Relaxed structures from a DFT study of these cases:
- a Si vacancy with added H near the interface of Si4O5N2 on Si(001)
- a Si vacancy near the interface of Si4O5N2 on Si(001)

They can include metastable forms and reference structures, such as a clean host or a free molecule. Learned potentials proposed many of the starting structures, and made any amorphous part.

A periodic cell (H7N22O54Si153, charge -3), relaxed in r2SCAN:
236
Lattice="11.5491 0 0 0 11.5491 0 -0.5436 -0.5228 28.8671" pbc="T T T"
O 10.908 7.29 0.152
O 0.397 11.341 0.274
O 3.295 11.309 0.301
Si 10.302 11.413 0.499
Si 9.297 3.832 0.567
O 5.141 6.02 0.582
Si 4.564 7.531 0.646
Si 4.937 11.247 0.627
Si 2.193 3.557 0.659
Si 5.193 3.281 0.832
Si 9.467 7.446 1.007
Si 2.268 7.585 1.02
Si 1.842 11.344 1.112
Si 9.555 1.777 1.804
O 5.562 8.077 1.809
Si 5.469 5.237 2.037
Si 1.786 5.52 2.024
Si 9.549 9.578 1.963
Si 5.476 1.449 2.13
Si 1.832 1.818 2.225
Si 9.374 5.509 2.222
Si 5.534 9.661 2.287
Si 1.813 9.423 2.381
Si 7.576 1.713 3.257
Si 11.347 1.847 3.406
Si 7.385 5.602 3.413
Si 11.396 5.554 3.429
Si 7.613 9.646 3.394
Si 3.646 5.552 3.507
Si 11.334 9.45 3.52
Si 3.688 1.717 3.632
Si 3.687 9.559 3.741
Si 7.488 3.644 4.729
Si 7.495 7.603 4.713
Si 7.579 -0.07 4.825
Si 11.346 7.493 4.823
Si 11.356 11.443 4.793
Si 3.692 3.679 4.922
Si 11.369 3.693 4.854
Si 3.692 7.506 4.881
Si 3.637 11.441 5.058
Si 9.47 -0.108 6.208
Si 1.731 3.677 6.239
Si 5.643 3.667 6.22
Si 9.405 3.695 6.151
Si 1.728 7.529 6.197
Si 9.4 7.529 6.152
Si 5.635 7.55 6.194
Si 5.654 11.421 6.233
Si 1.663 11.428 6.266
Si 9.414 5.612 7.533
Si 9.435 9.476 7.532
Si 1.714 1.78 7.623
Si 5.625 1.766 7.604
Si 9.446 1.806 7.569
Si 1.733 5.618 7.585
Si 5.646 5.617 7.561
Si 1.706 9.467 7.551
Si 5.609 9.475 7.566
Si 3.674 1.748 8.93
Si 3.69 5.629 8.921
Si 11.339 5.631 8.932
Si 3.644 9.488 8.895
Si 7.528 9.486 8.934
Si 11.351 9.479 8.924
Si 7.536 1.756 8.96
Si 11.347 1.781 8.965
Si 7.537 5.629 8.954
Si -0.174 -0.154 10.322
Si 3.653 -0.164 10.298
Si 7.501 -0.157 10.346
Si -0.173 3.698 10.309
Si 3.68 3.675 10.273
Si 7.51 3.686 10.293
Si -0.178 7.574 10.294
Si 3.653 7.577 10.268
Si 7.509 7.57 10.3
Si 9.433 3.644 11.632
Si 9.45 7.617 11.648
Si 5.568 7.704 11.633
Si 9.448 -0.19 11.691
Si 1.771 3.668 11.664
Si 5.586 3.703 11.66
Si 1.738 7.601 11.668
Si 1.753 11.314 11.697
Si 5.551 11.32 11.691
Si 9.467 5.616 12.862
Si 5.495 5.732 12.876
Si 1.749 1.726 13.045
Si 5.556 1.736 12.999
Si 9.443 1.737 13.05
Si 1.778 5.619 12.98
Si 2.057 9.445 13.117
Si 9.442 9.487 13.138
Si 5.306 9.499 13.188
Si 7.492 5.776 14.061
Si -0.207 5.441 14.254
Si -0.041 9.386 14.308
Si -0.181 1.684 14.437
Si 7.475 1.714 14.373
Si 3.677 1.879 14.431
Si 3.679 5.821 14.402
Si 7.44 9.602 14.454
H 3.941 10.331 15.119
Si 7.324 3.84 15.293
Si -0.08 7.369 15.532
Si 7.482 7.555 15.61
Si 3.603 3.869 15.726
Si -0.256 3.592 15.828
Si -0.166 11.25 15.77
Si 3.769 0.047 15.882
Si 3.722 7.712 15.886
Si 7.62 -0.049 16.027
Si 9.078 3.857 16.738
Si 9.489 7.098 16.73
Si 5.623 4.447 16.8
Si 5.688 6.794 16.946
Si 1.769 6.867 16.915
Si 1.738 0.183 17.014
H 1.643 1.677 17.075
Si 1.692 4.385 17.066
Si 5.609 0.002 17.329
Si 9.695 -0.054 17.436
N 9.3 5.434 17.392
O 8.332 2.79 17.832
O 5.391 10.148 18.239
O 1.36 7.793 18.255
O 6.042 3.966 18.372
N 9.772 7.64 18.399
O 10.265 1.101 18.519
N 5.692 1.357 18.49
O 6.272 6.958 18.511
O 9.476 10.25 18.475
Si 6.921 2.631 18.634
O 1.991 3.692 18.558
Si 9.707 6.015 18.916
Si 1.851 -0.054 19.341
Si 9.389 8.936 19.4
O 11.128 5.445 19.467
Si 4.434 9.948 19.549
N 3.565 -0.095 19.642
O 3.42 8.676 19.579
Si 1.811 8.364 19.675
Si 4.553 1.324 19.809
Si 7.136 7.059 19.858
Si 10.876 1.312 20.017
N 1.052 1.482 19.973
Si 1.925 3.034 20.028
N 7.802 8.664 20.01
N 8.495 5.928 20.112
N 1.191 9.986 20.053
O 7.412 2.352 20.156
N 3.487 2.528 20.596
O 1.363 7.105 20.711
O 7.559 -0.298 20.826
Si 0.452 5.705 20.807
O 10.367 9.022 20.762
O 5.41 9.705 20.827
O 10.608 -0.005 20.918
O 10.151 2.491 20.886
H 6.176 6.837 20.945
O 1.328 4.296 20.984
Si 7.017 9.741 21.057
Si 7.049 1.191 21.248
Si -0.102 10.188 21.16
N 5.371 1.16 21.381
Si 9.019 5.641 21.705
N 10.75 5.864 22.028
H 2.899 0.521 22.111
Si 3.875 1.613 22.081
Si 9.259 2.666 22.246
O 8.637 4.153 22.225
O 8.008 1.644 22.477
O 8.11 6.67 22.577
O 7.319 9.261 22.6
O 0.532 10.363 22.669
Si 7.234 7.806 23.302
O 5.643 7.415 23.366
O 10.186 2.448 23.552
O 3.933 2.055 23.66
H 1.309 4.791 23.698
Si 10.954 6.156 23.707
O 10.788 7.743 24.063
Si 1.003 10.884 24.149
H 7.072 4.388 24.324
N 0.857 5.461 24.307
O 3.226 8.08 24.332
O 2.51 -0.074 24.38
O 9.657 5.529 24.477
O 0.054 0.548 24.63
Si 4.709 7.507 24.683
Si 3.575 1.04 24.917
Si 10.487 1.669 24.928
N 7.831 7.747 24.915
N 0.875 9.477 25.119
N 7.109 4.948 25.164
Si 8.383 6.086 25.312
Si 10.901 8.751 25.332
O 4.91 0.268 25.419
O 4.601 6.022 25.37
O 9.786 9.914 25.426
Si 2.194 8.497 25.537
O 9.206 0.922 25.588
N 5.374 8.619 25.814
O 11 2.78 25.974
Si 1.345 5.545 25.959
Si 7.056 8.829 26.026
N 7.269 10.553 26.017
O 3.027 1.945 26.143
Si 5.734 5.139 26.165
O 1.813 7.072 26.215
Si 8.898 11.017 26.237
O 2.477 4.466 26.385
O 2.958 9.382 26.639
Si 5.926 -0.085 26.654
O 10.879 7.91 26.709
N 5.095 3.669 26.789
N 8.864 6.157 26.939
Si 3.4 3.285 27.019
N -0.001 5.253 26.998
Si 4.449 9.098 27.169
O 6.483 1.296 27.296
Si -0.397 3.612 27.346
O 6.293 6.033 27.41
Si 10.453 6.508 27.419
O 7.448 8.38 27.544
O 9.226 11.011 27.825
Si 6.074 2.75 27.934
N 5.095 10.532 27.876
Si 7.625 6.796 27.951
O 0.729 2.835 28.19
O 4.357 7.872 28.197
O 9.886 3.59 28.312
O 7.436 3.442 28.457
H 1.208 7.305 28.53
N 3.189 2.989 28.728

A periodic cell (H7N22O54Si153, charge -3), relaxed in r2SCAN:
236
Lattice="11.5491 0 0 0 11.5491 0 -0.5436 -0.5228 28.8671" pbc="T T T"
O 10.91 7.291 0.152
O 0.397 11.342 0.285
O 3.298 11.309 0.308
Si 10.301 11.414 0.502
Si 9.3 3.835 0.564
O 5.138 6.022 0.583
Si 4.566 7.535 0.647
Si 4.941 11.249 0.626
Si 2.195 3.559 0.657
Si 5.193 3.282 0.829
Si 9.469 7.446 1.005
Si 2.27 7.588 1.021
Si 1.844 11.346 1.117
Si 9.559 1.783 1.808
O 5.566 8.078 1.811
Si 5.468 5.237 2.035
Si 1.791 5.522 2.023
Si 9.551 9.577 1.966
Si 5.479 1.451 2.129
Si 1.836 1.822 2.226
Si 9.377 5.509 2.222
Si 5.536 9.662 2.288
Si 1.815 9.424 2.385
Si 7.576 1.715 3.259
Si 11.354 1.85 3.409
Si 7.385 5.602 3.411
Si 11.401 5.555 3.429
Si 7.614 9.647 3.4
Si 3.648 5.555 3.508
Si 11.336 9.453 3.524
Si 3.693 1.718 3.632
Si 3.69 9.559 3.743
Si 7.482 3.645 4.729
Si 7.498 7.601 4.715
Si 7.582 -0.067 4.827
Si 11.353 7.492 4.822
Si 11.361 11.447 4.796
Si 3.692 3.68 4.92
Si 11.375 3.695 4.855
Si 3.694 7.506 4.884
Si 3.64 11.442 5.058
Si 9.404 3.694 6.143
Si 9.474 -0.104 6.208
Si 1.737 3.677 6.243
Si 5.636 3.67 6.225
Si 1.732 7.529 6.201
Si 5.638 7.55 6.197
Si 9.408 7.524 6.151
Si 5.655 11.425 6.235
Si 1.667 11.43 6.269
Si 9.42 5.603 7.534
Si 9.448 9.475 7.522
Si 1.716 1.781 7.629
Si 5.616 1.767 7.61
Si 9.453 1.811 7.573
Si 1.737 5.619 7.59
Si 5.638 5.62 7.571
Si 1.706 9.469 7.554
Si 5.612 9.478 7.566
Si 3.668 1.749 8.947
Si 7.538 1.775 8.949
Si 3.684 5.636 8.941
Si 7.541 5.614 8.948
Si 11.343 5.618 8.933
Si 3.647 9.493 8.895
Si 7.54 9.486 8.919
Si 11.355 9.48 8.927
Si 11.352 1.781 8.974
Si -0.156 -0.155 10.329
Si 3.635 -0.171 10.315
Si 7.537 -0.148 10.311
Si -0.162 3.693 10.323
Si 3.675 3.678 10.29
Si 7.507 3.685 10.31
Si -0.166 7.564 10.281
Si 3.634 7.595 10.286
Si 7.544 7.562 10.274
Si 5.582 -0.133 11.638
Si 9.439 3.64 11.637
Si 9.468 7.606 11.637
Si 5.6 7.651 11.586
Si 9.462 -0.173 11.688
Si 1.778 3.655 11.696
Si 5.58 3.704 11.68
Si 1.717 7.622 11.699
Si 1.749 11.306 11.743
Si 9.471 5.615 12.861
Si 5.489 5.73 12.897
Si 5.535 1.754 13.046
Si 1.774 5.624 12.986
Si 5.667 9.539 13.035
Si 1.787 1.717 13.093
Si 9.453 1.743 13.065
Si 9.45 9.485 13.108
Si 1.969 9.442 13.191
H 4.326 9.474 13.699
Si 7.497 5.781 14.059
Si -0.212 5.441 14.259
Si -0.094 9.407 14.342
Si 7.48 1.72 14.376
Si 3.666 5.82 14.418
Si -0.17 1.682 14.452
Si 3.69 1.74 14.539
Si 7.535 9.62 14.521
Si 7.309 3.851 15.293
Si -0.105 7.372 15.532
Si 7.477 7.547 15.621
Si 3.593 3.833 15.713
Si 3.802 11.212 15.701
Si -0.138 -0.278 15.813
Si -0.264 3.596 15.835
Si 3.7 7.733 15.899
Si 7.593 -0.011 16.06
Si 9.061 3.854 16.741
Si 9.481 7.091 16.744
Si 5.593 4.456 16.794
Si 1.744 6.874 16.912
Si 1.861 0.156 16.952
H 1.753 1.657 17.016
Si 5.672 6.812 16.955
Si 1.699 4.39 17.058
Si 5.505 -0.007 17.274
Si 9.689 -0.047 17.439
N 9.283 5.43 17.402
O 8.3 2.778 17.81
O 1.349 7.796 18.251
O 5.381 10.156 18.254
O 6.029 3.972 18.356
N 9.763 7.637 18.407
O 10.233 1.111 18.525
N 5.654 1.355 18.473
O 6.27 6.954 18.514
O 9.467 10.248 18.469
Si 6.885 2.618 18.616
O 1.991 3.717 18.556
Si 9.696 6.012 18.925
Si 1.849 -0.052 19.297
Si 9.38 8.94 19.404
O 11.117 5.441 19.467
O 3.41 8.675 19.583
Si 4.425 9.952 19.556
N 3.55 -0.098 19.663
Si 1.802 8.371 19.67
Si 4.539 1.322 19.801
N 1.043 1.49 19.938
Si 7.129 7.061 19.866
Si 10.871 1.321 20.01
Si 1.919 3.038 20.018
N 7.795 8.665 20.015
N 1.176 9.992 20.029
O 7.393 2.349 20.137
N 8.485 5.928 20.12
N 3.476 2.532 20.592
O 1.351 7.109 20.705
O 7.548 -0.298 20.822
Si 0.447 5.706 20.804
O 10.358 9.033 20.763
O 5.399 9.697 20.838
O 10.609 0.008 20.92
O 10.149 2.5 20.884
O 1.32 4.297 20.982
H 6.168 6.839 20.951
Si 7.005 9.744 21.057
Si -0.102 10.198 21.149
Si 7.035 1.194 21.235
N 5.359 1.162 21.378
Si 9.014 5.641 21.71
N 10.746 5.866 22.029
H 2.878 0.536 22.115
Si 3.864 1.618 22.074
Si 9.252 2.666 22.241
O 8.631 4.155 22.231
O 7.999 1.648 22.462
O 8.108 6.671 22.585
O 7.317 9.264 22.601
O 0.539 10.363 22.659
Si 7.233 7.812 23.303
O 5.643 7.417 23.369
O 10.175 2.445 23.551
O 3.93 2.058 23.658
H 1.323 4.814 23.689
Si 10.953 6.158 23.706
O 10.783 7.746 24.062
Si 1.005 10.884 24.139
H 7.073 4.391 24.325
N 0.857 5.465 24.307
O 3.225 8.082 24.333
O 2.51 -0.074 24.382
O 9.66 5.531 24.483
O 0.052 0.546 24.622
Si 4.709 7.51 24.683
Si 3.575 1.043 24.911
Si 10.487 1.668 24.923
N 7.829 7.751 24.917
N 0.875 9.479 25.115
N 7.11 4.951 25.166
Si 8.383 6.091 25.311
Si 10.901 8.753 25.33
O 4.91 0.272 25.419
O 4.6 6.026 25.373
O 9.786 9.915 25.43
Si 2.192 8.499 25.536
O 9.209 0.924 25.595
N 5.373 8.622 25.816
O 11.007 2.778 25.97
Si 1.346 5.548 25.958
Si 7.055 8.832 26.028
N 7.269 10.556 26.02
O 3.028 1.946 26.142
Si 5.734 5.142 26.165
O 1.815 7.075 26.219
Si 8.898 11.019 26.239
O 2.477 4.469 26.386
O 2.955 9.384 26.641
Si 5.925 -0.081 26.651
O 10.881 7.912 26.709
N 5.096 3.672 26.789
N 8.863 6.161 26.94
Si 3.4 3.286 27.015
N -0.001 5.254 26.997
Si 4.447 9.102 27.168
O 6.485 1.298 27.297
Si -0.396 3.612 27.339
O 6.293 6.034 27.414
Si 10.454 6.51 27.417
O 7.446 8.383 27.547
O 9.225 11.012 27.83
Si 6.074 2.752 27.932
N 5.094 10.536 27.876
Si 7.624 6.799 27.95
O 0.727 2.838 28.192
O 4.358 7.879 28.202
O 9.883 3.588 28.303
O 7.434 3.444 28.464
H 1.208 7.31 28.531
N 3.189 2.989 28.726

A periodic cell (H7N22O54Si153, charge -1), relaxed in r2SCAN:
236
Lattice="11.5491 0 0 0 11.5491 0 -0.5436 -0.5228 28.8671" pbc="T T T"
O 10.91 7.302 0.163
O 3.287 11.345 0.323
O 0.384 11.373 0.308
Si 10.289 11.434 0.507
Si 9.297 3.851 0.572
O 5.123 6.037 0.594
Si 4.931 11.262 0.623
Si 2.19 3.567 0.655
Si 4.555 7.551 0.655
Si 5.187 3.29 0.83
Si 9.465 7.462 1.005
Si 2.255 7.612 1.02
Si 1.833 11.374 1.13
Si 9.546 1.806 1.825
O 5.534 8.088 1.843
Si 5.45 5.249 2.04
Si 1.777 5.543 2.022
Si 9.536 9.596 1.966
Si 5.465 1.467 2.143
Si 1.818 1.85 2.248
Si 9.365 5.531 2.23
Si 5.512 9.68 2.292
Si 1.798 9.446 2.389
Si 7.559 1.743 3.273
Si 11.33 1.89 3.436
Si 7.369 5.628 3.415
Si 11.385 5.583 3.438
Si 7.594 9.675 3.396
Si 3.629 5.581 3.512
Si 11.316 9.485 3.528
Si 3.678 1.748 3.645
Si 3.668 9.591 3.75
Si 7.458 3.679 4.74
Si 7.468 7.633 4.711
Si 11.33 -0.072 4.808
Si 7.552 -0.042 4.829
Si 11.326 7.527 4.826
Si 3.669 3.714 4.931
Si 11.341 3.741 4.889
Si 3.672 7.537 4.884
Si 3.612 -0.077 5.067
Si 9.371 7.566 6.149
Si 5.627 -0.092 6.239
Si 9.435 -0.071 6.217
Si 5.612 3.71 6.235
Si 9.356 3.748 6.184
Si 1.707 7.566 6.199
Si 5.611 7.587 6.199
Si 1.638 -0.08 6.274
Si 1.718 3.721 6.261
Si 9.39 9.508 7.532
Si 1.693 1.817 7.636
Si 5.592 1.803 7.61
Si 9.404 1.841 7.588
Si 1.711 5.671 7.605
Si 5.607 5.666 7.58
Si 9.341 5.68 7.573
Si 1.675 9.506 7.553
Si 5.579 9.512 7.572
Si 3.653 1.796 8.947
Si 11.293 5.646 8.92
Si 3.613 9.534 8.897
Si 11.311 9.509 8.906
Si 7.491 1.817 8.976
Si 11.319 1.826 8.966
Si 3.666 5.691 8.956
Si 7.457 5.727 9.022
Si 7.483 9.531 8.951
Si 11.268 7.591 10.248
Si 3.64 -0.128 10.308
Si 7.481 -0.113 10.347
Si 11.319 -0.123 10.294
Si -0.195 3.732 10.324
Si 3.663 3.728 10.285
Si 7.489 3.753 10.303
Si 3.606 7.658 10.314
Si 7.375 7.691 10.412
Si 1.705 -0.126 11.649
Si 9.412 3.677 11.638
Si 1.631 7.532 11.607
Si 9.38 7.631 11.647
Si 5.537 -0.064 11.715
Si 9.42 -0.138 11.694
Si 1.763 3.692 11.674
Si 5.572 3.824 11.657
Si 5.405 7.882 11.844
Si 9.439 5.642 12.871
Si 5.461 5.818 12.923
Si 1.594 9.46 12.933
Si 5.575 1.882 13
Si 1.755 5.621 13.009
Si 1.771 1.761 13.07
Si 9.452 1.775 13.06
Si 9.364 9.507 13.091
Si 5.408 9.89 13.475
H 2.796 9.356 13.807
Si 7.474 5.821 14.073
Si -0.237 5.439 14.254
Si -0.163 1.695 14.437
Si 7.494 1.746 14.378
Si 3.724 1.78 14.439
Si 3.661 5.798 14.436
Si -0.234 9.396 14.394
Si 7.513 9.651 14.583
Si 7.32 3.875 15.284
Si -0.094 7.346 15.547
Si 4.048 11.179 15.495
Si 3.614 3.802 15.729
Si 7.489 7.557 15.665
Si -0.092 -0.265 15.792
Si -0.259 3.592 15.826
Si 3.752 7.694 15.944
Si 7.725 0.001 16.066
Si 9.075 3.852 16.724
Si 1.993 -0.098 16.837
Si 5.619 4.423 16.807
Si 9.5 7.074 16.77
H 2.163 1.402 16.86
Si 1.772 6.845 16.912
Si 1.71 4.351 17.044
Si 5.703 6.768 16.994
Si 5.673 -0.108 17.261
N 9.304 5.411 17.407
Si 9.764 -0.072 17.455
O 8.32 2.736 17.746
O 1.363 7.744 18.249
O 5.429 10.069 18.195
N 5.674 1.288 18.386
O 6.044 3.901 18.351
N 9.813 7.604 18.418
O 10.26 1.103 18.516
O 2.006 3.651 18.516
O 6.272 6.91 18.55
O 9.528 10.208 18.452
Si 6.92 2.553 18.567
Si 9.73 5.978 18.939
Si 1.902 -0.146 19.251
Si 9.427 8.908 19.412
O 11.15 5.394 19.464
O 3.448 8.613 19.537
Si 4.471 9.881 19.516
N 3.603 -0.165 19.587
Si 1.839 8.305 19.671
Si 4.573 1.261 19.753
N 1.097 1.406 19.845
Si 7.164 7.025 19.886
Si 10.922 1.28 19.997
Si 1.956 2.973 19.98
N 7.837 8.628 19.998
N 1.221 9.934 20.017
O 7.445 2.259 20.067
N 8.516 5.895 20.124
N 3.513 2.465 20.541
O 1.398 7.041 20.696
O 7.596 -0.351 20.792
Si 0.479 5.643 20.809
O 10.403 8.999 20.764
O 5.441 9.652 20.794
O 10.655 -0.036 20.89
O 10.222 2.463 20.879
O 1.347 4.22 20.948
H 6.205 6.821 20.974
Si 7.045 9.699 21.047
Si 7.088 1.14 21.201
Si -0.053 10.162 21.151
N 5.407 1.115 21.316
Si 9.043 5.609 21.721
Si 3.915 1.562 22.039
N 10.779 5.829 22.032
H 2.948 0.462 22.071
Si 9.302 2.633 22.229
O 8.663 4.112 22.203
O 8.048 1.609 22.418
O 8.127 6.641 22.583
O 7.342 9.229 22.588
O 0.583 10.352 22.651
Si 7.248 7.781 23.308
O 5.656 7.404 23.372
O 10.207 2.426 23.547
O 3.972 2.019 23.613
H 1.295 4.744 23.738
Si 10.972 6.145 23.714
O 10.8 7.733 24.064
Si 1.027 10.874 24.144
H 7.082 4.371 24.344
N 0.873 5.457 24.319
O 3.236 8.077 24.337
O 2.531 -0.079 24.367
O 9.668 5.518 24.477
O 0.07 0.534 24.621
Si 4.719 7.503 24.687
Si 3.598 1.036 24.895
Si 10.506 1.657 24.929
N 7.844 7.738 24.919
N 0.886 9.471 25.115
N 7.12 4.942 25.177
Si 8.397 6.077 25.319
Si 10.911 8.745 25.333
O 4.929 0.273 25.419
O 4.609 6.021 25.379
O 9.795 9.907 25.439
Si 2.204 8.493 25.54
O 9.222 0.916 25.589
N 5.384 8.617 25.82
O 11.011 2.776 25.974
Si 1.353 5.547 25.972
Si 7.067 8.828 26.026
N 7.278 10.553 26.023
O 3.044 1.958 26.109
Si 5.742 5.14 26.173
O 1.822 7.073 26.228
Si 8.907 11.016 26.24
O 2.481 4.468 26.4
O 2.964 9.381 26.646
Si 5.938 -0.08 26.656
O 10.889 7.905 26.712
N 5.101 3.669 26.798
N 8.872 6.152 26.949
Si 3.406 3.282 27.01
N 0.006 5.252 27.014
Si 4.457 9.104 27.169
O 6.494 1.298 27.311
Si -0.398 3.61 27.345
O 6.296 6.032 27.424
Si 10.46 6.509 27.427
O 7.459 8.382 27.547
O 9.222 11.027 27.836
Si 6.078 2.752 27.937
Si 7.628 6.798 27.949
N 5.095 10.544 27.882
O 0.718 2.827 28.202
O 4.374 7.892 28.219
O 9.884 3.589 28.316
O 7.428 3.455 28.482
H 1.193 7.339 28.533
N 3.184 2.984 28.726

A periodic cell (H7N22O54Si153, net moment 1 μB), relaxed in r2SCAN:
236
Lattice="11.5491 0 0 0 11.5491 0 -0.5436 -0.5228 28.8671" pbc="T T T"
O 10.91 7.303 0.168
O 3.288 11.345 0.324
O 0.384 11.371 0.308
Si 10.289 11.435 0.504
Si 9.295 3.854 0.574
O 5.126 6.035 0.594
Si 4.932 11.261 0.622
Si 2.191 3.565 0.655
Si 4.556 7.549 0.654
Si 5.189 3.289 0.83
Si 9.464 7.461 1.006
Si 2.255 7.608 1.018
Si 1.833 11.371 1.128
Si 9.546 1.805 1.823
O 5.53 8.084 1.847
Si 5.451 5.248 2.038
Si 1.776 5.541 2.022
Si 9.535 9.596 1.962
Si 5.465 1.465 2.142
Si 1.818 1.847 2.246
Si 9.363 5.531 2.233
Si 5.511 9.677 2.288
Si 1.798 9.442 2.385
Si 7.559 1.74 3.269
Si 11.329 1.886 3.432
Si 7.367 5.626 3.415
Si 11.384 5.58 3.437
Si 7.594 9.673 3.39
Si 3.628 5.579 3.51
Si 11.316 9.481 3.522
Si 3.678 1.745 3.642
Si 3.667 9.588 3.746
Si 7.458 3.674 4.736
Si 7.467 7.632 4.706
Si 11.33 -0.077 4.801
Si 7.551 -0.046 4.823
Si 11.326 7.524 4.821
Si 3.668 3.71 4.926
Si 11.341 3.736 4.886
Si 3.671 7.534 4.879
Si 3.612 -0.08 5.062
Si 9.37 7.562 6.142
Si 5.627 -0.097 6.232
Si 9.435 -0.078 6.208
Si 5.611 3.705 6.23
Si 9.355 3.739 6.18
Si 1.707 7.563 6.194
Si 5.61 7.584 6.193
Si 1.637 -0.085 6.267
Si 1.718 3.716 6.256
Si 1.674 9.502 7.546
Si 9.39 9.504 7.524
Si 1.691 1.811 7.629
Si 5.591 1.797 7.603
Si 9.401 1.827 7.582
Si 1.71 5.667 7.597
Si 5.607 5.662 7.571
Si 9.342 5.674 7.563
Si 5.578 9.509 7.565
Si 3.651 1.788 8.938
Si 11.292 5.641 8.909
Si 3.667 5.686 8.945
Si 3.612 9.529 8.889
Si 7.483 9.526 8.943
Si 11.309 9.506 8.899
Si 7.487 1.802 8.97
Si 11.316 1.815 8.956
Si 7.458 5.718 9.009
Si 11.268 7.587 10.235
Si 3.634 -0.135 10.302
Si 11.317 -0.129 10.291
Si 3.661 3.721 10.271
Si 7.495 3.741 10.286
Si 11.347 3.723 10.306
Si 3.606 7.652 10.303
Si 7.475 -0.126 10.35
Si 7.385 7.682 10.396
Si 1.703 -0.136 11.646
Si 1.754 3.676 11.649
Si 9.412 3.673 11.629
Si 5.578 3.802 11.631
Si 1.629 7.531 11.593
Si 9.384 7.631 11.638
Si 5.523 -0.074 11.718
Si 9.418 -0.135 11.69
Si 5.413 7.869 11.822
Si 9.443 5.64 12.857
Si 5.492 5.8 12.882
Si 1.593 9.448 12.933
Si 5.58 1.876 12.996
Si 1.724 5.606 12.972
Si 1.759 1.756 13.058
Si 9.449 1.778 13.058
Si 9.37 9.509 13.08
Si 5.429 9.859 13.464
H 2.792 9.347 13.81
Si 7.483 5.817 14.063
Si -0.242 5.434 14.252
Si 3.662 5.697 14.339
Si -0.167 1.694 14.436
Si 7.493 1.746 14.381
Si 3.716 1.784 14.416
Si -0.236 9.412 14.389
Si 7.528 9.674 14.578
Si 7.33 3.879 15.281
Si -0.127 7.357 15.525
Si 4.051 11.244 15.519
Si 7.519 7.573 15.632
Si 3.61 3.784 15.735
Si -0.093 -0.258 15.799
Si -0.273 3.591 15.824
Si 3.738 7.391 16.011
Si 7.729 0.012 16.077
Si 9.071 3.857 16.739
Si 5.623 4.415 16.803
Si 9.496 7.077 16.785
Si 1.982 -0.09 16.86
H 2.154 1.41 16.875
Si 1.664 6.838 16.949
Si 1.696 4.329 17.047
Si 5.8 6.764 16.999
Si 5.678 -0.088 17.275
N 9.302 5.418 17.417
Si 9.768 -0.063 17.466
O 8.316 2.745 17.757
O 5.413 10.072 18.176
O 6.039 3.906 18.345
O 1.34 7.784 18.256
N 5.68 1.298 18.401
N 9.808 7.612 18.421
O 10.265 1.115 18.519
O 2.007 3.652 18.516
O 9.53 10.215 18.455
Si 6.921 2.562 18.587
O 6.304 6.918 18.553
Si 9.733 5.986 18.951
Si 1.903 -0.134 19.275
Si 9.43 8.919 19.422
O 11.161 5.412 19.461
O 3.445 8.621 19.517
Si 4.47 9.889 19.513
N 3.607 -0.155 19.588
Si 1.837 8.323 19.688
Si 4.575 1.27 19.771
N 1.097 1.416 19.855
Si 7.18 7.035 19.911
Si 10.92 1.29 20.007
Si 1.959 2.98 19.992
N 7.841 8.64 20.008
N 1.226 9.947 20.036
O 7.439 2.279 20.085
N 8.522 5.899 20.134
N 3.516 2.475 20.546
O 1.406 7.049 20.693
O 7.591 -0.338 20.792
Si 0.48 5.652 20.819
O 10.412 9.004 20.766
O 5.444 9.656 20.783
O 10.65 -0.031 20.889
O 10.219 2.473 20.883
O 1.349 4.23 20.945
H 6.196 6.827 20.973
Si 7.045 9.711 21.058
Si 7.088 1.151 21.218
Si -0.054 10.173 21.169
N 5.406 1.122 21.328
Si 9.047 5.617 21.738
N 10.784 5.837 22.035
H 2.943 0.477 22.073
Si 3.914 1.574 22.055
Si 9.306 2.641 22.242
O 8.663 4.12 22.21
O 8.053 1.615 22.429
O 8.126 6.661 22.572
O 7.337 9.241 22.594
O 0.579 10.367 22.661
Si 7.247 7.792 23.318
O 5.657 7.412 23.372
O 3.971 2.029 23.624
O 10.218 2.433 23.55
Si 10.977 6.151 23.724
H 1.26 4.705 23.765
O 10.809 7.738 24.069
Si 1.029 10.884 24.159
H 7.087 4.366 24.35
N 0.877 5.458 24.322
O 3.238 8.082 24.337
O 2.535 -0.072 24.368
O 9.662 5.524 24.467
O 0.074 0.545 24.634
Si 4.719 7.506 24.689
Si 3.599 1.041 24.906
Si 10.507 1.664 24.938
N 7.847 7.742 24.923
N 0.888 9.478 25.121
N 7.119 4.946 25.177
Si 8.397 6.079 25.323
Si 10.914 8.752 25.34
O 4.931 0.278 25.423
O 4.609 6.022 25.377
O 9.797 9.913 25.436
Si 2.207 8.498 25.542
O 9.22 0.922 25.586
N 5.386 8.618 25.822
O 11.004 2.787 25.979
Si 1.356 5.551 25.978
Si 7.068 8.832 26.032
N 7.279 10.555 26.024
O 3.041 1.96 26.117
Si 5.741 5.142 26.173
O 1.82 7.078 26.226
Si 8.907 11.021 26.239
O 2.483 4.473 26.405
O 2.967 9.385 26.648
Si 5.94 -0.077 26.66
O 10.888 7.912 26.718
N 5.102 3.671 26.799
Si 3.407 3.286 27.015
N 0.008 5.257 27.019
N 8.875 6.154 26.95
Si 4.46 9.105 27.171
O 6.498 1.299 27.314
Si -0.397 3.617 27.352
O 6.296 6.035 27.423
Si 10.462 6.514 27.432
O 7.461 8.384 27.551
O 9.224 11.032 27.834
Si 6.081 2.754 27.936
Si 7.628 6.798 27.95
N 5.098 10.545 27.884
O 0.719 2.828 28.202
O 4.375 7.894 28.221
O 9.888 3.598 28.327
O 7.429 3.458 28.483
H 1.191 7.336 28.531
N 3.186 2.985 28.73
